Simulation summary

## hexagonal Sn2Rh4YCa(11-20) (P-6m2), d_slab = 8.9 Å
HSE12 results
calculated VBM–CBM gap: 0.0 eV

## GaIrV, thin (10-10)-oriented layer, film thickness ~12 Å, plane indexed on the ordered lattice
PBEsol results
work function Φ: 4.7 eV

## triclinic As2OS2 (P1), freestanding sheet, 1L
r²SCAN+D3(BJ) results
me*: 0.73 m₀

## orthorhombic Al3Co (Cmcm)
optB88-vdW results
density of states within about 0.4 eV of the Fermi energy: 0.314 states/eV per atom

## tetragonal Cu10PtAg (I4/mmm)
r²SCAN+SOC results
mean atomic volume: 12 Å³/atom

## trigonal Al3In3P4As2 (P3m1), point defect V_P (q = 0) (site 2 of 4), vs. pure elements, 36 atoms/cell
SevenNet-l3i5 (machine-learned potential) results
E_f: 3.5 eV

## orthorhombic CaSr3S4 (Cmmm), point defect N_S (next to 1 Ca and 5 Sr), 1 of 16 replaced
LDA results
total magnetization of the cell: 1 Bohr magnetons
largest local spin magnetic moment μ_spin: 0.854 Bohr magnetons

## CrAlF6 (R-3), neutral Cu interstitial, 32-atom cell
optB88-vdW results
total magnetization of the cell: 13 Bohr magnetons
largest local spin magnetic moment μ_spin: 2.985 Bohr magnetons

## Gd2BiO2 (I4/mmm), (100) surface, 7.7 Å film
PBEsol results
mean nearest-neighbour distance: 2.365 angstrom
slab thickness between the outermost nuclei: 5.899 angstrom
shortest interatomic distance d_min: 2.125 angstrom

## tetragonal PbHg2BeS4 (P-42m)
SCAN results
mean atomic volume: 24 Å³/atom

## monoclinic Hf2SrN3 (C2/m), point defect Cl_N (4-fold site), 1 of 15 replaced
SG4 results
density of states within about 0.4 eV of the Fermi energy: 0.251 states/eV per atom

## Sc2Pd3Al (P-3m1), In substituting for Al, 1 in 8
r²SCAN+SOC results
density of states within about 0.4 eV of the Fermi energy: 0.527 states/eV per atom

## tetragonal Ni2NpGe2(100) (I4/mmm), d_slab = 8.0 Å
PBEsol+SOC results
remark: not the ground state
net magnetization: 0.7 Bohr magnetons per atom

## tetragonal Al3Cu3NbTa (P4mm), point defect Co_Cu (next to 2 Al, 6 Cu, 2 Nb and 2 Ta), 1 of 12 replaced
r2SCAN results
lattice parameter a: 3.843 angstrom
lattice parameter c: 7.898 angstrom
⟨dNN⟩ (dopant site, 12-fold coordination): 2.634 angstrom
relative change in volume per atom: -0.406 %

## orthorhombic Bi2Ca3NaH(100) (Immm), d_slab = 4.6 Å
LDA results
remark: doubtful: it includes the strain energy of another functional's geometry
surface energy per unit area: 0.7 J/m²

## rhombohedral PtCoIr2 (R3m)
r2SCAN results
density of states within about 0.4 eV of the Fermi energy: 1.077 states/eV per atom
spin polarisation in the vicinity of the Fermi level: -17.47 %
largest local spin magnetic moment μ_spin: 2.051 Bohr magnetons